Simulation summary

iridium (Fm-3m, No. 225), O(i) migration, H2O and H2 partial pressures of 1 bar each, dilute-solution approximation, compound formation neglected
functional: RPBE + harmonic transition-state theory on rescaled r2SCAN geometries and vibrations
remark: the same calculation in r2SCAN missed its lab check on diffusivities
base-10 logarithm of the permeability in atoms per meter per second at 100 °C: -74.2
base-10 logarithm of the permeability in atoms per meter per second at 400 °C: -32.0
base-10 logarithm of the permeability in atoms per meter per second at 800 °C: -12.3

Ti2N (P42/mnm), O migration by the interstitial mechanism, in the fastest direction, along [001], under 1 bar each of H2O and H2, as if the solution stayed dilute and no compound formed
functional: r2SCAN + harmonic transition-state theory
remark: not checked against measurements; one saddle of the network is mostly a move of host atoms, with an assumed prefactor; beyond the dilute limit, so only a formal value
base-10 logarithm of the permeability in atoms per meter per second at 100 °C: 40.3
base-10 logarithm of the permeability in atoms per meter per second at 400 °C: 31.2
base-10 logarithm of the permeability in atoms per meter per second at 800 °C: 27.2

rhodium aluminide (Pm-3m, No. 221), H(i) migration, tunneling neglected, 1 bar H2, assuming a dilute solution and no compound formation
functional: PBEsol + harmonic transition-state theory on rescaled r2SCAN geometries and vibrations
remark: not checked against measurements
base-10 logarithm of the permeability in atoms per meter per second at 100 °C: -1.6
base-10 logarithm of the permeability in atoms per meter per second at 400 °C: 7.8
base-10 logarithm of the permeability in atoms per meter per second at 800 °C: 12.2

trimolybdenum silicide (Pm-3n, No. 223), F(i) migration, HF and H2 partial pressures of 1 bar each, dilute-solution approximation, compound formation neglected
functional: r2SCAN + harmonic transition-state theory
remark: not checked against measurements
base-10 logarithm of the permeability in atoms per meter per second at 100 °C: -51.5
base-10 logarithm of the permeability in atoms per meter per second at 400 °C: -20.7
base-10 logarithm of the permeability in atoms per meter per second at 800 °C: -6.3

nickel monoaluminide (Pm-3m, No. 221), S(i) migration, H2S and H2 partial pressures of 1 bar each, dilute-solution approximation, compound formation neglected
functional: r2SCAN+rVV10 + harmonic transition-state theory on rescaled r2SCAN geometries and vibrations
remark: not checked against measurements; the small cell strains the saddle, raising its energy
base-10 logarithm of the permeability in atoms per meter per second at 100 °C: -43.7
base-10 logarithm of the permeability in atoms per meter per second at 400 °C: -15.4
base-10 logarithm of the permeability in atoms per meter per second at 800 °C: -2.1

platinum (Fm-3m, No. 225), O(i) migration, H2O and H2 partial pressures of 1 bar each, dilute-solution approximation, compound formation neglected
functional: r2SCAN+rVV10 + harmonic transition-state theory on rescaled r2SCAN geometries and vibrations
remark: the same calculation in r2SCAN missed its lab check on diffusivities; run without spin, though r2SCAN would give the crystal moments
base-10 logarithm of the permeability in atoms per meter per second at 100 °C: -52.1
base-10 logarithm of the permeability in atoms per meter per second at 400 °C: -19.6
base-10 logarithm of the permeability in atoms per meter per second at 800 °C: -4.3

titanium disilicide (Fddd, No. 70), P(i) migration, in its equilibrium configuration P kicks out a host Si and occupies its site, along the fastest diffusion direction [100] (a shortest, c longest), P2 pressure of 1 bar, assuming a dilute solution and no compound formation
functional: PBEsol + harmonic transition-state theory on rescaled r2SCAN geometries and vibrations
remark: not checked against measurements; a lower, broken-up form of the interstitial isn't counted; one saddle of the network is mostly a move of host atoms, with an assumed prefactor; an unconverged hop may be higher
base-10 logarithm of the permeability in atoms per meter per second at 100 °C: -0.5
base-10 logarithm of the permeability in atoms per meter per second at 400 °C: 7.3
base-10 logarithm of the permeability in atoms per meter per second at 800 °C: 10.8

tantalum(III) nitride (P-6m2, No. 187), He(i) migration, at 1 bar He, parallel to [001] (fastest direction), dilute-solution model ignoring compound formation
functional: RPBE + harmonic transition-state theory on rescaled r2SCAN geometries and vibrations
remark: not checked against measurements
base-10 logarithm of the permeability in atoms per meter per second at 100 °C: -69.4
base-10 logarithm of the permeability in atoms per meter per second at 400 °C: -31.4
base-10 logarithm of the permeability in atoms per meter per second at 800 °C: -13.7

TiAl3 (I4/mmm), C migration by the interstitial mechanism, in the fastest direction, nearly isotropic, under 1 bar each of CH4 and H2, as if the solution stayed dilute and no compound formed
functional: PBEsol + harmonic transition-state theory on rescaled r2SCAN geometries and vibrations
remark: not checked against measurements
base-10 logarithm of the permeability in atoms per meter per second at 100 °C: -18.3
base-10 logarithm of the permeability in atoms per meter per second at 400 °C: 2.4

elemental ruthenium (P6_3/mmc, No. 194), P(i) migration, along [001], the fastest diffusion direction, p(PH3) = p(H2) = 1 bar, assuming a dilute solution and no compound formation
functional: RPBE + harmonic transition-state theory on rescaled r2SCAN geometries and vibrations
remark: not checked against measurements; the small cell strains the interstitial, raising its energy; the small cell strains the saddle, raising its energy
base-10 logarithm of the permeability in atoms per meter per second at 100 °C: -32.4
base-10 logarithm of the permeability in atoms per meter per second at 400 °C: -7.8
base-10 logarithm of the permeability in atoms per meter per second at 800 °C: 3.7

palladium (Fm-3m, No. 225), H(i) migration, tunneling neglected, 1 bar H2, assuming a dilute solution and no compound formation
functional: r2SCAN + harmonic transition-state theory
remark: this method missed its lab check on activation energies; run without spin, though r2SCAN would give the crystal moments; beyond the dilute limit, so only a formal value
base-10 logarithm of the permeability in atoms per meter per second at 100 °C: 19.0
base-10 logarithm of the permeability in atoms per meter per second at 400 °C: 19.2
base-10 logarithm of the permeability in atoms per meter per second at 800 °C: 19.3

copper (Fm-3m, No. 225), S(i) migration, H2S and H2 partial pressures of 1 bar each, dilute-solution approximation, compound formation neglected
functional: r2SCAN + harmonic transition-state theory
remark: not checked against measurements; the small cell strains the saddle, raising its energy
base-10 logarithm of the permeability in atoms per meter per second at 100 °C: -26.9
base-10 logarithm of the permeability in atoms per meter per second at 400 °C: -5.8
base-10 logarithm of the permeability in atoms per meter per second at 800 °C: 4.1